First-principles data

| compound | space group | case | theory | remark | result |
|---|---|---|---|---|---|
| NbSeSH | R3m, no. 160 | -4.5% [11-20] uniaxial strain | HSE06+D3 | doubtful | electron effective mass 0.61 m₀ |
| Sr4PBiS | I4mm, no. 107 | at p = 1 GPa | PET-OMAD-S (machine-learned potential) | - | cell volume per atom 33.3 A^3/atom |
| BiAg3O4 | I-42m, no. 121 | - | r2SCAN+rVV10 | - | cell volume per atom 17.0 A^3/atom |
| AgK5O2Po | P4/mmm, no. 123 | - | mBJ | - | electron effective mass 0.60 m₀ |
| Mn4Co3Fe2 | C2/m, no. 12 | lattice parameters set to Fe2Co3Pt4 values | PBEsol | - | calculated bandgap energy 0.00 eV |
| NiFeCu2Co6 | Amm2, no. 38 | - | PBEsol | - | density 9.289 g/cm3; mean nearest-neighbour (NN) spacing 2.444 Å; lattice parameter a 4.011 Å; lattice parameter b 2.461 Å; lattice parameter c 21.56 Å; mean bond length between the Cu site and its 12 nearest neighbours 2.497 Å |
| PtPd2V3 | P4/mmm, no. 123 | uniaxial strain ∥ [110]: +2.4%, transverse dimensions constant | PBEsol | - | D(E) averaged from about 0.2 eV below to about 0.2 eV above EF 0.901 states/eV per atom; strain energy 8.036 meV per atom; axial stress under uniaxial loading (tensile positive) 7.523 GPa |
| ordered Mg0.75Zn0.25O | Cmmm, no. 65 | - | r2SCAN | - | Hill shear modulus 114.1 GPa; aggregate Young's modulus Y (VRH) 280.6 GPa; ν_VRH 0.229; polycrystalline longitudinal elastic wave velocity vl 8.529 km s⁻¹; polycrystalline shear wave velocity 5.055 km s⁻¹; Debye characteristic temperature from elastic data 789.8 K |
| IrPd3Ge4 | C2/m, no. 12 | - | AM05 | doubtful: it includes the strain energy of another functional's geometry | E_f -0.35 eV atom⁻¹ |
| SNF | P-421c, no. 114 | at p = 3 GPa | r2SCAN+D3(BJ) | - | absorption edge at α = 10 μm⁻¹ 4.521 eV; reflectivity R(λ = 589 nm) 11.76 %; refractive index n (λ = 589 nm) 2.044; k at 589 nm 0.000; refractive index n (λ = 193 nm) 2.169; k at 193 nm 0.703 |
| FeCo3Ag | Cmcm | - | PBEsol | - | D(E) averaged from about 0.2 eV below to about 0.2 eV above EF 0.878 states/eV per atom; spin polarization near EF -67.21 %; Hill shear modulus 74.59 GPa; aggregate Young's modulus Y (VRH) 197.9 GPa; maximum spin magnetic moment on a single atom 2.712 μ_B; ν_VRH 0.327 |
| Cu4Ag2Al9 | C2/m | +0.75% uniaxial strain along [010] | CHGNet 0.3.0 (machine-learned potential) | - | cell volume per atom 15.2 A^3/atom |
| InSc2YN | P4/mmm, no. 123 | - | mBEEF | - | cell volume per atom 19.4 A^3/atom |
| C12H10Cl2ZnN2O4 | P-1, no. 2 | lattice parameters set to C12H10Cl2HgN2O4 values | r2SCAN+D3(BJ) | - | directionally averaged hole effective mass (harmonic mean) 3.599 m₀ |
| Al3N2P | Cmc21, no. 36 | lattice parameters set to Ga3N2P values | r2SCAN | - | calculated lowest direct band-gap energy E_dir 3.254 eV |
| MoTi4Si3 | Cmmm, no. 65 | at p = 2 GPa | rMS-RPBEl | - | D(E) averaged from about 0.2 eV below to about 0.2 eV above EF 0.833 states/eV per atom |
| ZrHf4N4 | I4/m, no. 87 | -1.5% equibiaxial strain in (001), other strain components zero | HSE06 | - | strain energy 10.51 meV per atom; average in-plane stress (tensile positive) -8.877 GPa |
| NbGaF8 | Amm2, no. 38 | lattice parameters set to InNbF8 values | GW (G₀W₀@PBEsol) | - | reflectivity R(λ = 589 nm) 4.098 %; refractive index n (λ = 589 nm) 1.508; k at 589 nm 0.000; refractive index n (λ = 193 nm) 1.612; k at 193 nm 0.000 |
| MgZrGa6 | C2/m | C2/m order | PET-OMAD-S (machine-learned potential) | - | Hill shear modulus 27.96 GPa; aggregate Young's modulus Y (VRH) 75.00 GPa; highest zone-center phonon frequency of the computed cell 254.1 cm^-1; relative energy E_rel (reference: P4/mmm ordering) -3.106 meV per atom; ν_VRH 0.341; polycrystalline longitudinal elastic wave velocity vl 4.204 km s⁻¹ |
| NaSrSb | P63/mmc | +1% uniaxial strain along [1-100], other dimensions held | rSCAN | - | strain energy 0.338 meV per atom; axial stress under uniaxial loading (tensile positive) 0.384 GPa |
| C3H12AlN | R3m | +1.2% biaxial strain in the (11-20) plane | rVV10 | - | strain energy -0.050 meV per atom; average in-plane stress (tensile positive) 0.128 GPa |
| LaN2 | Fm-3m, no. 225 | - | PBEsol | - | cell volume per atom 15.9 A^3/atom |
| PtCo3Mn4 | P4/mmm, no. 123 | - | PET-OMat-S (machine-learned potential) | - | cell volume per atom 12.5 A^3/atom |
| Ca4Sr2SeTe5 | C2/m, no. 12 | -1% [010] uniaxial strain | PBEsol | - | cell volume per atom 31.7 A^3/atom |